Cd2Mg2SSe3 (space group P3m1, #156); DFT-r2SCAN; calculated density: 4.221 g/cm³; avg. NN distance r_NN: 2.557 angstrom; lattice parameter along the a axis: 4.237 angstrom; cell parameter along the c axis: 13.72 angstrom; mean bond length between the Mg site and its 4 nearest neighbours: 2.563 angstrom